Simulation summary

With r2SCAN+rVV10, we obtain for a surface Hf atom (bonded to 6 O, and to O of the adsorbate; 1.8 Å below the adsorbate-free surface's top heavy atom) beside the adsorbed product of the step O-H* + O-Ti(OiPr)3* → (O)2Ti(OiPr)2* + iPrOH (earlier: Ti(OiPr)4 binds at O-H and loses OiPr as iPrOH) on OH-terminated m-HfO2(-111) (terminal OH: 2.3 nm⁻², bridging OH: 2.3 nm⁻²) (0.76 nm⁻² coverage) (remark: the product may have lower forms) a shortest bond length Hf-O of 2.09 Å, a longest bond length Hf-O of 2.27 Å and a bond length Hf-O (to the adsorbate) of 2.18 Å.